| Crystal | Symmetry | Case | Theory | Remark | Result |
|---|---|---|---|---|---|
| amorphous In-Zn oxide (In:Zn = 2:1) | - | In atom (bonded to 6 O at 2.09 to 2.51 Å), defect-free, quenched sample 1 | r²SCAN with semicore states | such values missed their lab check, which had only other elements; a learned potential made the glass | indium-115 quadrupolar coupling C_Q 267 MHz |
| amorphous InZnO_x (In/Zn = 1/1) | - | Zn atom (bonded to 4 O; 2.69 Å from the defect) at an O vacancy (charge +2; the missing O was bonded to 3 In and 2 Zn; nearest metals In at 2.0 Å, In at 2.4 Å, Zn at 2.5 Å, Zn at 2.7 Å and In at 2.7 Å) | r²SCAN | such values missed their lab check; a learned potential made the glass | ⁶⁷Zn quadrupole coupling constant (C_Q) -18.6 MHz; EFG asymmetry parameter η 0.37 |
| amorphous InGaZnO4 of low density (4.75 g/cm³) | - | O atom (bonded to 1 In, 1 Ga and 1 Zn; 1.97 Å from the defect) at interstitial H (charge -1; as a hydroxyl; nearest metals In at 2.6 Å, Zn at 2.7 Å, In at 2.7 Å, Ga at 3.0 Å and Ga at 3.1 Å) | HSE06 on r²SCAN geometries | such values missed their lab check; a learned potential made the glass; metals trap two of the electrons, and in HSE06 such forms are almost never as stable as charge +1 | electric quadrupole coupling constant C_Q of the O-17 nucleus 5.01 MHz |
| amorphous mixed oxide of indium, gallium and zinc in the atomic proportions 2:3:1 | - | O atom (of those within 4 Å) whose 1s level changes most at an O vacancy (charge +2) | r²SCAN ΔSCF | not checked against measurements; a learned potential made the glass; some sites include a lasting rearrangement of the glass | 1-sigma scatter of the oxygen 1s core-electron binding energy shift (ΔCEBE) across 7 sites 0.38 eV |
| clean Si0.25Ge0.75(001)-2×1 | - | band of the antisymmetric deformation of GeH3 bonded to Si (2 modes per cell) at the reacting site after the step GeH4(g) → GeH3* + H* (at the two atoms of one dimer (bare Si and bare Si)), computational cell 2.5 nm² in area | r²SCAN+rVV10 | not checked against measurements; this method's intensities are noisy on Si and Ge, and weak ones by twofold or more; the product may have lower forms | infrared intensity I$_{⊥}$ (per cell, field perpendicular to the surface plane) 1.6 km/mol |
| CaCu$_{2}$Ge$_{2}$ | I4/mmm, no. 139 | - | RPBE | not checked against measurements | aa component of the squared intraband plasma frequency, (ħω_p,aa)² 26.4 eV²; square of the intraband plasma energy along the c axis 47.2 eV² |
| rutile-type TiO$_{2}$ with 1 B on the Ti sublattice and 1 F on the O sublattice per 8-formula-unit cell | - | lowest-energy configuration found, relaxed to zero stress, space group P1, ideal rutile axes with a ≤ b, single domain at 0 K and constant strain | r²SCAN+rVV10 with PBEsol's Born charges and ε∞ | this method missed its lab check; the cell is polar, so this may be a frozen ferroelectric's response; undoped rutile TiO2 comes out much too soft | mean static dielectric constant ε$_{0}$ 76.0; static dielectric tensor component ε$_{aa}$ 77.2; total (electronic + ionic) dielectric constant along b 80.6; static k value in the c direction 70.2 |
| 4H-silicon carbide | - | Pd at the Si position ($\mathrm{Pd_{Si}}$), h configuration on the Si sublattice, M(q = -1) = 3 μ_B, M(q = -2) = 2 μ_B | HISS | such values missed their lab check | full width at half maximum of the emission band at 0 K for electron capture at charge -1 0.36 eV; emission bandwidth at 0 K for hole capture by a center of charge -2 0.35 eV |